Simulation summary

Within r2SCAN on r2SCAN+rVV10 geometries, a surface Zr atom (bonded to 6 O, and to N of the adsorbate; 0.8 Å below the adsorbate-free surface's top heavy atom; one of 2 alike) beside intact adsorbed Zr(NEtMe)4 on bare monoclinic-phase ZrO2 (-111) substrate (0.75 nm⁻² coverage) is found to have an atoms-in-molecules (AIM) charge on Zr in the ground state of 2.63 e, a Bader charge of Zr with the core hole (hole charge included) of 2.65 e and a range of initial-state Zr 3d5/2 core-level shifts among like atoms (max − min) of 0.18 eV.